Simulation summary

crystal	symmetry	case	theory	work function φ [eV]
(21-31) hexagonal Pt5Pr surface	No. 191	-	r²SCAN	4.66
(112) tetragonal Mo2ThGe2C surface	No. 127	-	r2SCAN+rVV10	4.11
(101) monoclinic PtIrLa3 surface	No. 12	-	r²SCAN	2.51
(11-3) monoclinic Ga3Cu2Y surface	No. 12	-	r2SCAN+rVV10	4.20
Co7Al	Fm-3m	(110) surface	r²SCAN	4.53
(30-31) hexagonal Au3La surface	No. 194	-	r²SCAN	3.89
(10-12) trigonal Al2YSi2 surface	No. 164	-	r²SCAN	4.27
(010) orthorhombic GaGd surface	No. 63	-	r²SCAN	2.83